Simulation summary

When TaAs in I41md is calculated with DFT-r2SCAN, the Voigt–Reuss–Hill shear modulus is 104.1 GPa, the Hill-averaged Young's modulus is 263.7 GPa, the elastic tensor component C11 is 323.9 GPa, the elastic tensor component C12 is 151.8 GPa, the elastic tensor component C13 is 121.0 GPa and the elastic tensor component C33 is 273.0 GPa.